Computed values

Nd3Au3Bi4 (I-43d) was studied in r2SCAN+rVV10, where its NN Au–Bi separation equals 2.88 Å and its NN Nd–Au separation equals 3.13 Å. Within DFT (r2SCAN), Y3Zn3Si (Imm2, no. 44) is found to have a Drude plasma frequency of 3.48 eV, an rms Fermi velocity ⟨v_F²⟩^(1/2) of 3.80 ×10⁵ m/s, a ρλ of 16.3 ×10⁻¹⁶ Ω m², a minimum plasma frequency of 2.10 eV, a maximum plasma frequency of 4.06 eV and an electrical resistivity times electron mean free path (ρ·λ) for transport along the best axis of 11.6 ×10⁻¹⁶ Ω m². Within DFT (r2SCAN), Sc2MgZr (P4mm, no. 99) is found to have a total magnetic moment per atom of 0.00 μB/atom. Within DFT (r2SCAN), YCuSn (Pnma) is found to have a position of the reflectivity dip of 440 nm and a reflectance at the dip minimum of 42 %. TiFe4Pd (F-43m, no. 216) was studied in DFT (r2SCAN), where its Drude plasma frequency equals 3.16 eV, its rms Fermi velocity ⟨v_F²⟩^(1/2) equals 2.26 ×10⁵ m/s, its ρλ equals 16.1 ×10⁻¹⁶ Ω m² and its current spin polarization equals 55 %. CaAu8Sn2 (Immm, no. 71) was studied in DFT (r2SCAN), where its ρλ figure of merit along the worst transport axis equals 19.3 ×10⁻¹⁶ Ω m². Sr2PdGaN (P21/m, no. 11) was studied in DFT (r2SCAN), where its ρλ figure of merit along the worst transport axis equals 69.8 ×10⁻¹⁶ Ω m². K2LiFeH6 (P-3m1, no. 164) was studied in DFT (r2SCAN), where its E_above_hull equals 0.0 meV per atom, its energy of cohesion equals 2.48 eV per atom and its density ρ equals 1.87 g/cm3. Within r2SCAN shifted to the HSE06 gap, Na2Mo2O5(SeO3)2 (C2/c, no. 15) is found to have a RI at 589 nm (along b) of 2.01, a 589 nm index of refraction with vibration direction approximately normal to (100) of 2.08 and a principal index of refraction at λ = 589 nm with vibration direction 5° from c of 2.20. Ca2Al(SO4)2ClF2·4H2O (I4/m) was studied in DFT (r2SCAN), where its modulus of rigidity (G) equals 24.7 GPa, its elastic modulus (E) equals 63.0 GPa, its Poisson ratio (ν) equals 0.27, its density ρ equals 2.38 g/cm3, its bulk modulus under hydrostatic loading equals 44.3 GPa and its universal anisotropy index A^U equals 1.7. Ca3Cu (Cmcm, no. 63) was studied in r2SCAN+rVV10, where its Bader partial charge averaged over Ca sites equals 1.04 e and its Bader partial charge averaged over Cu sites equals -3.11 e. Within hybrid DFT (HSE06), Sr2FeSnO6 (Fm-3m, no. 225) is found to have a calculated energy gap for one spin direction of 3.31 eV.